compound	symmetry	case	functional	remark	result
reaction W(CH3C(CH2)(CH3)N)((CH3)3CN)(N(CH3)2)2* → W((CH3)3CN)(N(CH3)2)2* + CH3C(CH2)(CH3)N* on Si-terminated tetragonal WSi2(112)	-	-	harmonic transition-state theory on RPBE//rev-vdW-DF2	-	log10 of the forward rate constant in s⁻¹ (200 °C) -7.4; log10 of the forward rate constant in s⁻¹ (300 °C) -4.0; log10 of the forward rate constant in s⁻¹ (400 °C) -1.6; log10 of the backward rate constant in s⁻¹ (300 °C, per site at unit coverages) -17.2
aqueous-phase reaction between HCl and SiF(NH2)2(NHSiH3) forming SiH3(NH2) and SiFCl(NH2)2	-	in pure water, 1 M undissociated molecules, continuum solvation only	r2SCAN-D4/SMD//B3LYP-D4	checked against only a few measurements	Gibbs energy of reaction at 25 °C -35.5 kJ/mol
β-Si3N4(0001) with 6.0 NH2 and 6.0 NH per nm²	-	band of the antisymmetric C-H stretch of CH3 bonded to C (4 modes per cell) at the reacting site after the step N-H* + Hf(MeCp)2Me(OMe) → N-Hf(MeCp)2(OMe)* + CH4, 1.5 nm² cell	r2SCAN+rVV10	the product may have lower forms	mean length of the stretching bonds 1.093 Å; Cartesian force constant between the bond's two atoms (along the bond) 29.7 eV/Å²
Ce-substituted anatase TiO2 (4 Ce on Ti sites per 8 formula units)	-	single SQS, zero stress, space group P21, ideal anatase axes with a ≤ b	PBEsol on r2SCAN+rVV10 geometries	this method missed its lab check; the anatase cell is probably only metastable; the anatase cell is partly reconstructed	optical permittivity along a 6.14; optical permittivity along b 6.14; optical permittivity along c 6.30
CrH + H⁺ + 2e⁻ channel in the electron ionization of gas-phase CrH2	-	-	r2SCAN-D4//ωB97X-D3(BJ)	not checked against measurements	thermochemical threshold energy at 0 K 15.67 eV
rhombohedral LaAlO3	No. 167	v_O defect, most stable configuration of each charge state	DD-r2SCAN	not checked against measurements	transition level above valence band (+1/0) 4.48 eV
reaction MoO2(acac)2(g) + 1/2 CH3OH(g) → Mo(s) + 4 CH3CHO(g) + 5/2 CO(g)	-	acac: acetylacetonate	ωB97M-V with measured sublimation enthalpies	this method missed its lab check	reaction enthalpy at 298 K 3.39 eV
am-InGaZnO4	-	Ga atom (bonded to 4 O; 3.66 Å from the defect) at interstitial H (charge -1; as H on metal; nearest metals Ga at 1.9 Å, In at 1.9 Å, Ga at 3.2 Å, Ga at 3.2 Å and Ga at 3.4 Å)	r²SCAN	not checked against measurements; a learned potential made the glass; usually not the lowest form at this charge; includes a lasting rearrangement of the glass; without the cell's charged background, about 0.2 eV higher per unit of positive charge; with the core hole its sign may differ	initial-state Ga 1s binding-energy shift (relative to its element's mean in the defect-free film) 0.41 eV; initial-state Ga 1s binding-energy shift (relative to the same atom without the defect) -0.07 eV
sinoite (Si2N2O)	-	Sb_Si defect, charge 0, spin 1/2, about C1 symmetry, nucleus: O with 1 Si at 1.64 Å and 1 Sb at 1.98 Å, 1.98 Å from the atom with the most spin	PBEsol on HSE06 geometries	-	isotropic ¹⁷O hyperfine coupling a -99.8 MHz; axial ¹⁷O hyperfine coupling b (A∥ = a + 2b) -35.2 MHz; quadrupole coupling eQVzz/h of ¹⁷O 4.09 MHz; net spin on the atom (in its Voronoi cell) 0.216 electrons
amorphous InGaZnO_x (In/Ga/Zn molar ratio 1/3/2)	-	O atom (neighbours Ga at 1.81 Å (which has 4 O), Ga at 1.82 Å (4 O); 3.42 Å from the defect) at an O vacancy holding one H (charge -1; as H on metal; the missing O was bonded to 1 In, 1 Ga and 1 Zn; nearest metals Zn at 1.5 Å, Ga at 1.6 Å, In at 2.4 Å, Ga at 3.1 Å and Zn at 3.3 Å)	r²SCAN	such values missed their lab check; a learned potential made the glass; the structure isn't a minimum in HSE06; metals trap two of the electrons, and in HSE06 such forms are almost never as stable as charge +1	quadrupole coupling C_Q of ¹⁷O 4.86 MHz; field-gradient asymmetry η 0.82
aqueous conversion of [Ni(OH)3(H2O)3]⁻ (distorted octahedral, triplet) to [Ni(OH)3(H2O)]⁻ (tetrahedral, triplet)	-	balancing H2O in the liquid state	LC-ωPBE-D3(BJ)/SMD//B3LYP-D4 with no outer waters	not checked against measurements	standard Gibbs energy change at 25 °C -22.5 kJ/mol
WC	No. 187	isolated [2-1-10] wire in vacuum, 1.09 nm in diameter,, W13C13 per period, 26 atoms in total	RPBE on rescaled r2SCAN geometries	not checked against measurements	excess energy over the bulk crystal (0 K) 0.878 eV/atom; excess energy per nominal surface area (0 K) 3.62 J/m²
gas-phase reaction Si(CH3)3(OCH3) + Si(NH2)4 → Si(CH3)3(NHSi(NH2)3) + CH3OH	-	second reactant: a molecular model of an amino group; surface modeled: silicon nitride	PW6B95-D3(BJ)//ωB97X-D3(BJ)	not checked against measurements	activation enthalpy at 298 K (from separated reactants, singlet path) 132.3 kJ/mol
oxygen vacancy (V_O) close to the interface between amorphous HfO2 and amorphous InGaZnO4	-	2.4 Å into the amorphous InGaZnO4 from interface 1, total charge +1, reaction: H in the O vacancy → the vacancy + H on a nearby anion	HSE06	one path at one site in one model; the products have a lower arrangement; not checked against measurements	reverse barrier 0.54 eV; reaction energy (final less initial state) 0.67 eV
Ir	Fm-3m	in tension along [111], other stresses relaxed	r²SCAN	-	stiffness of the softest long-wavelength acoustic wave (at 5% tensile strain) 142.0 GPa; stiffness of the softest long-wavelength acoustic wave (at 7.5% tensile strain) 113.2 GPa
ZrO2 in the polar orthorhombic Pca2_1 structure doped with Sn at 3.12% of cation sites and containing uncompensated O vacancies at 3.12% of O sites	-	mechanically free, single Zr31SnO62 SQS, monodomain, long axis as 1, polarization as 3, sign of P taken from the fluorite reference	PBEsol	not checked against measurements	piezoelectric constant d33 -3.0 pm/V; piezoelectric constant d31 -2.6 pm/V; piezoelectric constant d32 -4.2 pm/V; piezoelectric constant d15 -4.5 pm/V; piezoelectric constant d24 10.0 pm/V; piezoelectric constant d33,f of a clamped film (along c) -5.28 pm/V